Calculated properties

* ScInGa<sub>2</sub>O<sub>6</sub> (R3): mBJ CBM effective mass 0.40 m_e
* AlB<sub>3</sub>N<sub>4</sub> (P-4m2), +3% biaxial strain in the (110) plane: DFT (LDA) CBM effective mass 0.48 m_e
* Ti<sub>2</sub>Pt<sub>2</sub>SiGe (P-4m2), +0.8% biaxial strain in the (001) plane: DFT-PBE (remark: doubtful) CBM effective mass 0.53 m_e
* TaNO (C2/m), +0.8% uniaxial strain along [100]: DFT-PBEsol (remark: doubtful) CBM effective mass 0.82 m_e
* Pb<sub>2</sub>ZrHfO<sub>6</sub> (R3m), +1.6% uniaxial strain along [0001], other dimensions held: DFT-PBE CBM effective mass 0.38 m_e
* Pb<sub>2</sub>Mg<sub>3</sub>S<sub>4</sub>Se (Imm2): DFT-PBEsol CBM effective mass 1.05 m_e
* Hf<sub>2</sub>ZrTiO<sub>8</sub> (Cmm2), -3% uniaxial strain along [100]: PW91 (remark: doubtful) CBM effective mass 1.63 m_e
* ordered Sc<sub>0.25</sub>Al<sub>0.75</sub>N (P-43m): DFT-PBEsol CBM effective mass 0.68 m_e
* TiSiO<sub>4</sub> (Cmmm): DFT-PBE CBM effective mass 0.84 m_e
* Cd<sub>2</sub>SnSiN<sub>4</sub> (Pc): r²SCAN+rVV10 CBM effective mass 0.15 m_e
* HfSiC<sub>2</sub> (P3m1): PBE+SOC CBM effective mass 0.58 m_e
* Ge3SiO8 (P2/m), +1.6% biaxial strain in the (010) plane: PBE+D3(BJ) CBM effective mass 0.28 m_e